Simulation summary

EAM (force field) predicts that B2 cobalt aluminide (Pm3̄m, no. 221) (+2.25% uniaxial strain along [110], other dimensions held) has a lowest ω_opt(Γ) (< 0 if imaginary) of 333.7 1/cm.

PET-OMat-S+D3(BJ) (machine-learned potential) predicts that In1 N2 Y1 (R3̄m, no. 166) has a lowest ω_opt(Γ) (< 0 if imaginary) of 85.09 1/cm.